First-principles data

Ga5IrSc3(10-10) surface (space group P-62m, hexagonal), 17.1 Å thick film by HISS -> calculated bandgap 0.00 eV
NbRu2V(110) surface (space group P4/mmm, tetragonal), 4.1 Å thick film by r²SCAN -> calculated bandgap 0.00 eV
Mg2PdAu8 (space group C2/m), (110) surface, 11.6 Å film by HISS -> calculated bandgap 0.00 eV
Sr3Al2Ge2 (space group Immm) by r2SCAN+rVV10 -> calculated bandgap 0.00 eV